Computed values

r²SCAN gives a (105)-oriented surface of Au2Be intermetallic (I4/mmm) a work function of 5.05 eV.
r2SCAN+rVV10 predicts that a (100)-oriented surface of cesium neodymium copper telluride (CsNdCuTe3) (P21/m) has a work function of 5.36 eV.
r²SCAN gives the (11-21) surface of LiHg2 (P6222) a work function of 3.90 eV.
r²SCAN gives a (101)-oriented surface of molybdenum boride (Mo2B) (Fddd) a work function of 4.65 eV.
r²SCAN predicts that a (121)-oriented surface of samarium nickel boride (SmNiB4) (Pbam) (without spin polarization) has a work function of 3.68 eV.
r²SCAN predicts that a (100)-oriented surface of Sc6Au5 intermetallic (Immm) has a work function of 3.58 eV.
r²SCAN gives a (112)-oriented surface of hafnium copper silicide (HfCuSi) (Pnma) a work function of 4.32 eV.
r²SCAN gives the (10-10) surface of Ni3Sn (P63/mmc) (no spin) a work function of 4.50 eV.